DD-PBE0 on HSE06 geometries run on monoclinic gallium oxide, Ti–Zn complex (Ti_Ga–Zn_Ga), +1 charge state, spin-1/2, at Ga sites with 4 and 6 O neighbors at average distances of 1.84 and 2.00 Å respectively, near-C1 symmetry finished: summed spin population Σρ(Ga) = -0.02 electrons, summed spin population Σρ(O) = 1.02 electrons, summed spin population Σρ(Ti) = 0.00 electrons, summed spin population Σρ(Zn) = 0.00 electrons